DFT results

a mean-field microkinetic model on optB88-vdW//rev-vdW-DF2 (worse than guessing on published processes) predicts that thermal ALD of Mo on Mo(110) from MoOCl4, then SiH4 (doses: 10 Pa for 2 s then 100 Pa for 10 s, with 5 s purges) (remark: this model missed its lab check; saturation is unsure, as dense layers rebuild the surface; no growth of Mo, with solid SiO2 favoured; that may be false, as this functional puts deposition too far uphill) has a net Mo growth per cycle (100 °C) of 0.00 atoms/nm².
a mean-field microkinetic model on rev-vdW-DF2 (worse than guessing on published processes) gives thermal-mode ALD of Mo3Si, step 1 MoF6, step 2 SiCl4, step 3 H2, on the Si-terminated Mo3Si(110) growth surface (doses: 10 Pa for 2 s then 100 Pa for 10 s then 100 Pa for 10 s, with 5 s purges) (remark: this model missed its lab check; saturation is unsure, as dense layers rebuild the surface; self-limited growth, off the film's composition) a net Mo growth per cycle (300 °C) of 0.15 atoms/nm², a net Si growth per cycle (300 °C) of 0.00 atoms/nm², a net Mo growth per cycle (400 °C) of 1.7 atoms/nm² and a net Si growth per cycle (400 °C) of 0.00 atoms/nm².